First-principles data

compound  symmetry  method  remark  energy of mixing from Sc6AsS5 and Y6AsS5 in the C2/m structure [meV/atom]
Y₃Sc₃AsS₅  Cm, No. 8  DFT (LDA)  doubtful: it includes the strain energy of another functional's geometry  23.05